First-principles data

formula & system & method & remark & result \\
\hline
amorphous In-Ga oxide (In:Ga = 1:5) & O atom (bonded to 1 In and 2 Ga at 1.88 to 2.08 Å), defect-free, quenched sample 4 & LAK on r2SCAN geometries & such values missed their lab check; a learned potential made the glass & quadrupole coupling C_Q of ¹⁷O 3.70 MHz \\
amorphous Ga-Zn-O with Ga:Zn = 1:2 & O atom (bonded to 2 Ga and 1 Zn at 1.87 to 1.98 Å), defect-free, quenched sample 4 & r2SCAN with semicore states & such values missed their lab check; a learned potential made the glass & quadrupole coupling C_Q of ¹⁷O 3.79 MHz \\
amorphous In-Ga-O with In:Ga = 1:2 & O atom (bonded to 3 In; 3.80 Å from the defect) at interstitial H (charge +1; as a hydroxyl; nearest metals Ga at 2.4 Å, In at 2.6 Å, In at 2.7 Å, In at 2.9 Å and Ga at 3.1 Å) & LAK on r2SCAN geometries & such values missed their lab check; a learned potential made the glass & quadrupole coupling C_Q of ¹⁷O 4.88 MHz \\
amorphous In-Ga-O with In:Ga = 2:1 & O atom (bonded to 2 In and 1 Ga; 3.09 Å from the defect) at interstitial H (charge +1; as a hydroxyl; nearest metals Ga at 2.4 Å, In at 2.6 Å, Ga at 2.9 Å, In at 2.9 Å and In at 3.1 Å) & HSE06 on r2SCAN geometries & such values missed their lab check; a learned potential made the glass & quadrupole coupling C_Q of ¹⁷O 5.39 MHz \\
amorphous phase of In-Ga-Zn-O with 1:1:4 cation stoichiometry & O atom (bonded to 2 In, 1 Ga and 1 Zn; 2.85 Å from the defect) at an O vacancy holding two H (charge 0; as two H on metals; the missing O was bonded to 2 In and 2 Zn; nearest metals In at 2.0 Å, Zn at 2.1 Å, Zn at 2.2 Å, In at 2.9 Å and Ga at 3.1 Å) & DFT-r2SCAN & such values missed their lab check; a learned potential made the glass & quadrupole coupling C_Q of ¹⁷O -1.67 MHz; field-gradient asymmetry η 0.50 \\
amorphous phase of In-Ga-Zn-O with 1:4:1 cation stoichiometry & O atom (bonded to 1 In and 2 Ga at 1.90 to 2.08 Å), defect-free, quenched sample 5 & LAK on r2SCAN geometries & such values missed their lab check; a learned potential made the glass & quadrupole coupling C_Q of ¹⁷O 5.08 MHz \\
amorphous phase of In-Ga-Zn-O with 1:3:6 cation stoichiometry & O atom (neighbours Ga at 1.93 Å (which has 3 O), Zn at 1.98 Å (4 O), Zn at 2.02 Å (4 O), Zn at 2.05 Å (4 O); 3.9 Å from the defect) at an O vacancy holding one H (charge -1; as H on metal; the missing O was bonded to 1 Ga and 3 Zn; nearest metals Ga at 1.8 Å, Zn at 2.0 Å, Zn at 2.0 Å, Zn at 2.6 Å and In at 3.3 Å) & DFT-r2SCAN & such values missed their lab check; a learned potential made the glass; it may ionize in a larger cell; metals trap two of the electrons, and in HSE06 such forms are almost never as stable as charge +1 & quadrupole coupling C_Q of ¹⁷O 1.66 MHz; field-gradient asymmetry η 0.59 \\
amorphous In-Ga-O with In:Ga = 1:1 & O atom (bonded to 1 In and 2 Ga; 2.99 Å from the defect) at an O vacancy (charge 0; the missing O was bonded to 3 Ga; nearest metals Ga at 1.4 Å, Ga at 1.9 Å, Ga at 2.3 Å, In at 3.4 Å and Ga at 3.7 Å) & HSE06 on r2SCAN geometries & such values missed their lab check; a learned potential made the glass & quadrupole coupling C_Q of ¹⁷O 5.17 MHz \\
amorphous In-Zn-O with In:Zn = 1:2 & O atom (bonded to 1 In and 2 Zn; 3.78 Å from the defect) at two interstitial H from a split H2 (charge 0; as one H on metal and a hydroxyl; the metals nearest to either H are Zn at 1.6 Å, Zn at 2.4 Å, Zn at 2.4 Å, Zn at 2.5 Å and In at 2.6 Å) & HSE06 on r2SCAN geometries & such values missed their lab check; a learned potential made the glass & quadrupole coupling C_Q of ¹⁷O 4.77 MHz \\
amorphous phase of In-Ga-Zn-O with 2:1:3 cation stoichiometry & O atom (bonded to 1 Ga and 4 Zn; 2.67 Å from the defect) at interstitial H (charge -1; as H on metal; nearest metals Zn at 1.6 Å, Zn at 1.7 Å, Ga at 2.5 Å, Zn at 2.5 Å and Ga at 3.0 Å) & DFT-r2SCAN & such values missed their lab check; a learned potential made the glass; usually not the lowest form at this charge & quadrupole coupling C_Q of ¹⁷O -1.05 MHz; field-gradient asymmetry η 0.45 \\
InGaZnO4 in a low-density amorphous state at 5.53 g/cm³ & O atom (bonded to 1 In, 1 Ga and 1 Zn; 2.93 Å from the defect) at an O vacancy with one H 3.2 Å away (charge -1; as H on metal; the missing O was bonded to 3 In and 1 Ga; the metals nearest to the vacant site are Zn at 1.4 Å, In at 1.8 Å, In at 2.3 Å, Ga at 3.0 Å and Ga at 3.5 Å) & LAK on r2SCAN geometries & such values missed their lab check; a learned potential made the glass; metals trap two of the electrons, and in HSE06 such forms are almost never as stable as charge +1; includes a lasting rearrangement of the glass & quadrupole coupling C_Q of ¹⁷O 4.11 MHz \\
amorphous phase of In-Ga-Zn-O with 10:1:1 cation stoichiometry & O atom (bonded to 4 In; 3.20 Å from the defect) at interstitial H (charge -1; as H on metal; nearest metals In at 1.8 Å, Zn at 2.2 Å, In at 2.8 Å, In at 3.2 Å and In at 3.2 Å) & HSE06 on r2SCAN geometries & such values missed their lab check; a learned potential made the glass; usually not the lowest form at this charge; includes a lasting rearrangement of the glass & quadrupole coupling C_Q of ¹⁷O 1.12 MHz \\
amorphous Ga-Zn-O with Ga:Zn = 1:1 & O atom (bonded to 2 Ga and 1 Zn at 1.82 to 1.96 Å), defect-free, quenched sample 3 & LAK on r2SCAN geometries & such values missed their lab check; a learned potential made the glass & quadrupole coupling C_Q of ¹⁷O 4.24 MHz \\
amorphous In-Zn-O with In:Zn = 1:1 & O atom (bonded to 4 In; 2.84 Å from the defect) at an O vacancy holding one H (charge +1; as H on metal; the missing O was bonded to 2 In and 2 Zn; nearest metals Zn at 1.9 Å, In at 2.1 Å, Zn at 2.6 Å, In at 3.0 Å and In at 3.6 Å) & LAK on r2SCAN geometries & such values missed their lab check; a learned potential made the glass & quadrupole coupling C_Q of ¹⁷O 1.21 MHz \\
amorphous In-Zn oxide (In:Zn = 2:1) & O atom (bonded to 2 In and 2 Zn at 1.93 to 2.32 Å), defect-free, quenched sample 7 & LAK on r2SCAN geometries & such values missed their lab check; a learned potential made the glass & quadrupole coupling C_Q of ¹⁷O -3.20 MHz \\
amorphous In-Ga-O with In:Ga = 3:1 & O atom (bonded to 4 In; to 3 In without the defect; 2.83 Å from the defect) at an O vacancy (charge 0; the missing O was bonded to 3 In and 1 Ga; nearest metals In at 1.5 Å, In at 2.4 Å, Ga at 2.5 Å, In at 2.6 Å and In at 2.8 Å) & DFT-r2SCAN & such values missed their lab check; a learned potential made the glass; it may ionize in a larger cell; includes a lasting rearrangement of the glass & quadrupole coupling C_Q of ¹⁷O 2.44 MHz; field-gradient asymmetry η 0.67 \\
amorphous Ga-Zn-O with Ga:Zn = 5:1 & O atom (bonded to 3 Ga; 3.21 Å from the defect) at interstitial H (charge -1; as a hydroxyl; nearest metals Ga at 2.4 Å, Ga at 2.5 Å, Zn at 2.8 Å, Ga at 2.9 Å and Ga at 3.0 Å) & DFT-r2SCAN & such values missed their lab check; a learned potential made the glass; metals trap two of the electrons; includes a lasting rearrangement of the glass & quadrupole coupling C_Q of ¹⁷O 6.05 MHz; field-gradient asymmetry η 0.10 \\
amorphous phase of In-Ga-Zn-O with 5:1:6 cation stoichiometry & O atom (bonded to 2 In and 2 Zn at 1.96 to 2.19 Å), defect-free, quenched sample 5 & r2SCAN with semicore states & such values missed their lab check; a learned potential made the glass & quadrupole coupling C_Q of ¹⁷O -1.39 MHz \\
Ga2O3 in the amorphous state & O atom (bonded to 3 Ga; 2.52 Å from the defect) at an O vacancy with one H 3.0 Å away (charge -1; as H on metal; the missing O was bonded to 3 Ga; the metals nearest to the vacant site are Ga at 1.0 Å, Ga at 1.8 Å, Ga at 2.5 Å, Ga at 3.0 Å and Ga at 3.2 Å) & DFT-r2SCAN & such values missed their lab check; a learned potential made the glass; metals trap two of the electrons; includes a lasting rearrangement of the glass & quadrupole coupling C_Q of ¹⁷O 3.21 MHz; field-gradient asymmetry η 0.85 \\